Calculations on the La<sub>Hf</sub>–V<sub>O</sub> complex in monoclinic hafnia (P2<sub>1</sub>/c) (charge -2, spin 1/2, on the O site with 3 Hf at a mean 2.08 Å, about C1 symmetry, nucleus: Hf with 7 O at 2.10 to 2.24 Å, 3.27 Å from the atom with the most spin) with HSE06 (remark: hardly checked against measurements for such a metal; the orbital term is left out, and may be large; the isotropic part lacks core polarization) yield an isotropic ¹⁷⁷Hf hyperfine coupling a of -13.1 MHz and an axial ¹⁷⁷Hf hyperfine coupling b (A∥ = a + 2b) of 4.49 MHz.